First-principles data

At the r2SCAN+D3(BJ) level, PdNO2F6 (Cmmm, orthorhombic) shows a formation energy per atom of -0.94 eV/atom.

According to DFT (LDA), LuCaSi2 (Amm2, orthorhombic) (remark: doubtful: it includes the strain energy of another functional's geometry) has a formation energy per atom of -0.68 eV/atom.

According to TM, InBa3O (Pm-3m, cubic) has a formation energy per atom of -1.29 eV/atom.

According to vdW-DF3-opt2, PdIr3La2Si4 (P-4m2, tetragonal) has a formation energy per atom of -0.98 eV/atom.

According to DFT-r2SCAN, PbAs (P63/mmc, hexagonal) (remark: doubtful: it includes the strain energy of another functional's geometry) has a formation energy per atom of 0.02 eV/atom.

According to rVV10, C3Cl3N3 (C2/c, monoclinic) has a formation energy per atom of -0.07 eV/atom.

According to PET-OMat-S (machine-learned potential), Zn2AgSc3 (P-3m1, trigonal) has a formation energy per atom of -0.35 eV/atom.

According to optB88-vdW, C18H14N2O2S2 (P21/c, monoclinic) (remark: doubtful: it includes the strain energy of another functional's geometry) has a formation energy per atom of -0.11 eV/atom.

According to DFT (LDA), Sc5SeS4 (R-3m, rhombohedral) has a formation energy per atom of -2.15 eV/atom.

At the DFT-r2SCAN level, CuCoCa2N2 (Pmmm, orthorhombic) shows a formation energy per atom of -0.71 eV/atom.

At the OFR2 level, wurtzite mercury selenide (P63mc, hexagonal) shows a formation energy per atom of -0.22 eV/atom. As measured, HgSe (α, F-43m) has a formation enthalpy of -60 kJ/mol, or -0.311 eV/atom (298.15 K, third-law evaluation, gas flow vapour pressure).

According to DFT (LDA), trinickel tetraselenide (R-3m, rhombohedral) (remark: doubtful: it includes the strain energy of another functional's geometry) has a formation energy per atom of -0.15 eV/atom.